Formula & Space group & System & Theory & Result \\
\hline
LaPaN$_2$Te & I4mm & at 600 K & DFT-r2SCAN & cubic forces at classical thermal displacements percent of harmonic 18; four phonon percent of heat carrying phonons scattering 17; tunnelling percent of conductivity 4 \\
Ba2SeS & Pmmn & - & r2SCAN+rVV10 & isochoric specific heat at 298 K 0.251 J/(g K) \\
LiBr·H$_2$O & Cmcm & - & DFT-r2SCAN & isochoric specific heat at 298 K 0.784 J/(g K) \\
Y$_5$Al$_3$C$_4$ & P4/mbm & - & DFT-r2SCAN & resistivity at 300 K (a) 130 μΩ cm; resistivity at 300 K (c) 60 μΩ cm \\